Simulation summary

Formula, Space group, Case, Functional, Remark, Calculated band gap [eV], lab value
HfTiCo2B6, C2/m, at 10 GPa, HISS, -, 0.0, -
Kr, Fm-3m, -, PBE0-1/3, -, 10.1, "Kr (solid, Fm-3m): band gap 11.7 eV (20 K, optical absorption)"
MgCu7S5Se3, P3m1, +1% biaxial strain in the (0001) plane, DFT-HSE06, -, 0.0, -
YbI2, Pnnm, -, DFT-HSE06, 4f levels left out, 4.7, -
Rh2Cu2Zn, R-3m, -, PBEsol+DMFT, -, 0.0, -
CsNaCd2Sb2, P-3m1, -1.5% uniaxial strain along [1-100], DFT-HSE06, -, 0.5, -
Ca2IrNi3P4, P-4m2, at 16 GPa, DFT-r2SCAN, -, 0.0, -
Mg6SnO8, Fm-3m, +1.5% biaxial strain in the (001) plane, r²SCAN0, -, 6.6, -